Calculated properties

formula, symmetry, theory, result
Na2Zn2(C2O4)3·2H2O, P21/c, r²SCAN+rVV10, me* (19° from [10−1]) 12 m_0; electron effective mass me* along the b direction 17 m_0; me* (11° from [101]) 34 m_0
KBaI2Br, Cmcm, r²SCAN+rVV10, electron effective mass along [100] 0.42 m_0; electron effective mass me* along the b direction 0.85 m_0; electron mass parallel to the c-axis 1.7 m_0
monoclinic C8H16N2O4, P21/c, r²SCAN+rVV10, electron effective mass along a direction 2° from [100] 14 m_0; electron effective mass me* at 2° from the (001) normal 21 m_0; electron effective mass me* along the b direction 21 m_0
Rb4La3NpSe8, R-3m, r²SCAN+rVV10, conduction-band effective mass parallel to the ab plane 0.62 m_0; electron mass parallel to the c-axis 0.81 m_0
monoclinic Y2AmF8, C2/m, r²SCAN, electron effective mass me* at 4° from the (001) normal 0.59 m_0; electron effective mass along a direction 4° from [100] 0.65 m_0; electron effective mass me* along the b direction 0.68 m_0
triclinic Na2BiCuF8, P-1, r²SCAN, me* (7° from [1−10]) 4.3 m_0; me* (14° from [10−1]) 12 m_0
monoclinic TlHP2O7, P21/c, r²SCAN, electron effective mass me* at 13° from the (001) normal 0.50 m_0; electron effective mass me* along the b direction 0.51 m_0; electron effective mass along a direction 13° from [100] 0.74 m_0
orthorhombic Fr2PdSe2, Immm, r²SCAN+rVV10, electron effective mass me* along the b direction 0.89 m_0; electron effective mass along [100] 0.90 m_0; electron mass parallel to the c-axis 3.1 m_0
ZnCrP2O7, P-1, r²SCAN+U, effective mass of conduction electrons along a direction inclined 3° to the reciprocal lattice vector a* 0.50 m_0; electron effective mass at 20° from the b axis 0.51 m_0; me* (11° from [01−1]) 0.62 m_0
orthorhombic CsFeF3, Cmmm, r²SCAN+U, electron effective mass along [100] 14 m_0
tetragonal KNa(OH)2, I4/mcm, r²SCAN, conduction-band effective mass parallel to the ab plane 0.47 m_0; electron mass parallel to the c-axis 0.49 m_0
triclinic C14H18F2N6O6, P-1, r²SCAN+rVV10, me* (3° from [1−10]) 2.2 m_0; me* (12° from [110]) 21 m_0
monoclinic Li4ZnBr6, Cc, r²SCAN+rVV10, electron effective mass me* at 9° from the (001) normal 0.33 m_0; electron effective mass me* along the b direction 0.41 m_0; electron effective mass along a direction 9° from [100] 0.43 m_0
triclinic Mn2NbV3O12, P1, r²SCAN+U, electron effective mass along [101] 2.6 m_0; me* (20° from [10−1]) 12 m_0
orthorhombic Ba4MnPu3O12, Fmm2, r²SCAN, electron effective mass me* along the b direction 23 m_0; electron effective mass along [100] 24 m_0
monoclinic K3SmDy2S6, C2/m, r²SCAN+rVV10, electron effective mass me* along the b direction 0.49 m_0; electron effective mass along [100] 0.49 m_0; me* (⊥ ab) 0.72 m_0